Computed values

DFT (LDA) predicts that β-cobalt has a net magnetization of 1.53 Bohr magnetons per atom. Measurements on it find a saturation moment per atom of 1.7 μB (close-packed cubic).
DFT (PBEsol) gives Co2Fe2NiPt(010) in Amm2 (3.6 Å film) a net magnetization of 1.74 Bohr magnetons per atom.
DFT (PBE) predicts that Cd3MnO6Zn2 in Cm has a net magnetization of 0.40 Bohr magnetons per atom.
DFT (PBEsol) gives L12 Pt3V(111) (9.1 Å film) a net magnetization of 0.22 Bohr magnetons per atom.